DFT results

ZnNa4 in No. 139; PET-OMAD-S (machine-learned potential) (remark: without LO-TO splitting); ω_max(Γ) 142 cm-1
Sr2Ag2PAs in P-6m2; DFT (r2SCAN) (remark: without LO-TO splitting); ω_max(Γ) 215 cm-1
Pb2Ag2Ba in No. 139; DFT (r2SCAN); electronic DOS in a window of about ±0.2 eV centered on the Fermi energy 0.370 states/eV per atom
Ta2Si in No. 140; rSCAN; electronic DOS in a window of about ±0.2 eV centered on the Fermi energy 0.508 states/eV per atom
Al3Ga2Ti in No. 115; SevenNet-0 (machine-learned potential) (remark: doubtful: the cell is unstable against strain in DFT); bulk modulus B 79 GPa
SnBaNa2Br6 in No. 146; MACE-MPA-0 (machine-learned potential); elastic stiffness constant C44 7.29 GPa; ν_H 0.333; longitudinal wave velocity of the polycrystalline aggregate 2.523 km s⁻¹; speed of sound (shear waves, polycrystal) 1.264 km s⁻¹; Debye characteristic temperature from elastic data 128.1 K
LiAuCl2 in I-42d; DFT-PBEsol; mean atomic volume 22.4 Å³/atom
ordered HgS0.8Te0.2 in No. 160; DFT-PBEsol; wavenumber of the lowest-lying optical phonon at the Brillouin zone centre (negative if imaginary) 13.67 cm-1